DFT results

r2SCAN+rVV10 run on film of Sc₂Se₃(001) [Fddd] on CuGaSe₂(110) [I4̄2d] finished: work of separation = 1.02 J/m², shortest distance across = 2.42 Å, interface dipole = -0.336 eV